First-principles data

Task: estimate the r²SCAN shifted to the HSE06 gap result for PtSr2O3 [Immm, No. 71].
Answer: n∞ 2.15, electronic part of the relative permittivity (εel) 4.63, refractive index at 589 nm 2.24, optical anisotropy Δn in the long-wavelength limit 0.036, optical birefringence at 589 nm 0.019 and optical absorption edge at 1 μm⁻¹ (direct transitions only) 3.22 eV